Calculated properties

At the LAK with a full core hole on r2SCAN geometries level, an O atom (neighbours Ga at 1.75 Å (which has 4 O), Ga at 1.78 Å (4 O)) in amorphous Ga-Zn mixed oxide with a molar Ga-to-Zn ratio of 5:1 (no defects, quench #5, broadening = 1 eV, energy calibrated to expt. ZnO peak) (remark: such values missed their lab check; a learned potential made the glass) shows an E_peak (O K-edge XAS, peak 5 of 5) of 547.3 eV.

According to RPBE on r2SCAN geometries, vacancy-assisted niobium migration in cubic ruthenium aluminide (Pm-3m, no. 221) (from substitutional Nb on the Ru sublattice plus an Ru vacancy, the most stable pair having Nb on an Al site) (remark: the same calculation in r2SCAN missed its lab check; an upper bound) has an E_a for diffusion at constant c_v of 2.04 eV.

According to transition-state theory on RPBE with r2SCAN+rVV10's prefactor, a lone Ta atom adsorbed on Cu(110) with both in-plane lattice constants expanded by 3% (remark: not checked against measurements; the adatom is metastable, as it's lower once it enters or rearranges the surface) has a hopping rate per path in the second easiest direction at 25 °C of 4.8e-17 s⁻¹, a hopping rate per path in the second easiest direction at 100 °C of 2.7e-11 s⁻¹, a hopping rate per path in the second easiest direction at 250 °C of 9.8e-05 s⁻¹ and a hopping rate per path in the second easiest direction at 400 °C of 0.42 s⁻¹.

According to r²SCAN, GaAlAs2 (P-4m2) with Si on 6.25% of the Ga sites (6.8×10²⁰ cm⁻³) (ordered alloy, periodic array of neutral dopants, at the undoped r2SCAN lattice) (remark: the same calculation in HSE06 missed its lab check) has a relative SOC correction to m_opt for the undoped host with rigid bands at the same electron concentration n of 0.0 %.

According to HSE, an N dangling bond (backed by three Ga) with Se in place of the N near the interface of Al2SiO5 on GaN(0001) (1.2 Å into the GaN from interface 2, the N face, (000-1), of GaN against Al2SiO5) (remark: one site in one model; this method missed its lab check) has an A_iso(14N) of the atom with the highest spin population, q = +1 of 35.2 MHz.

According to RPBE//rev-vdW-DF2, IrF6* → IrF5* + F* on Ir(211) precovered with 11.0 F/nm² (1.09 nm² surface supercell) (remark: the layer rearranges into a higher form than its reference, and a lower one may exist; the barrier may be too high, as the path starts above the reactants' lowest state; a lower path, on which other bonds change too, may exist; the reactant is unbound in this method, so this means little) has an activation energy (E_a) relative to the adsorbed reactant state of 0.90 eV.

At the r2SCAN-D4/SMD//B3LYP-D4 with 12 explicit outer waters level, the aqueous equilibrium [Ga(H2O)6]³⁺ + C5H7NO4²⁻ ⇌ [Ga(C5H7NO4)(H2O)3]⁺ + 3 H2O (ligand, in any protonation state: L-glutamate) (remark: the same calculation in ωB97M-V/SMD missed its lab check; the method's mean absolute error on like measurements is 2.9 log units) shows a log10 K_assoc at T = 25 °C of 10.9.

According to r2SCAN+rVV10 on rev-vdW-DF2 geometries, an ordered monolayer of the carboxylic acid C13H26O2 (R-COOH → RCOO* + ½ H2, R = dodecyl) on pristine Ti(0001) (coverage 3.85 molecules nm⁻², 2 per surface cell) (remark: this kind of calculation missed its lab check; r2SCAN+rVV10's magnetism here may be an artefact; such changes were mostly too negative; a carboxylate has bent over, and binds through its carbon too; without spin, though the layer may be magnetic) has a work function difference (coated minus uncoated) of -1.70 eV.